Computed values

Zr3TiMo2N6(100) surface in No. 12, 15.5 Å thick layer by r²SCAN+D3(BJ) → DOS near EF (about ±0.2 eV) 0.648 states/eV per atom